At the DFT-PBEsol level, BSbO4 (space group I41/amd) shows a cell volume per atom of 9.1 Å^3/atom.

According to PET-MAD-S 1.6 (machine-learned potential), ZrTiSi₂ (space group Cmmm, orthorhombic) has a B_0 of 113 GPa.